DFT results

compound  symmetry  system  functional  remark  result
LaIr2Ga2  P4/nmm  -  DFT-r2SCAN  -  DOS near EF (about ±0.2 eV) 0.433 states/eV per atom; G_VRH 42.64 GPa; E_Hill 116.5 GPa; elastic stiffness constant C11 211.7 GPa; elastic stiffness constant C12 97.14 GPa; elastic stiffness constant C13 120.1 GPa
Mo3Co4Ni5  P4/mmm  -  revTPSS  -  DOS near EF (about ±0.4 eV) 1.308 states/eV per atom
Cd2InBiO6  R3  -  DFT-HSE06  -  computed Eg (direct) 1.405 eV
Si3C2Sn  P3m1  at p = 8 GPa  DFT-r2SCAN  -  relative volume variation -5.428 %
ZrVMoN3  I4mm  lattice fixed to that of ZrTiMoN3  DFT-r2SCAN  doubtful: the cells may be in different spin or electronic states, so their differences needn't come from the stated change  total magnetic moment per atom 0.13 μ_B/atom
D022 titanium trialuminide  I4/mmm  -  DFT-HSE06  -  DOS near EF (about ±0.2 eV) 0.286 states/eV per atom; mean magnitude of the group velocity on the Fermi surface 7.139 10⁵ m/s
Y2Pt3Pd3  Pmmm  lattice fixed to that of Sc2Pt3Pd3  DFT-r2SCAN  -  DOS near EF (about ±0.2 eV) 0.616 states/eV per atom
SeO4  C2/c  -  HSE06+D3(BJ)  not the ground state  largest local magnetic moment (spin contribution) 0.544 μB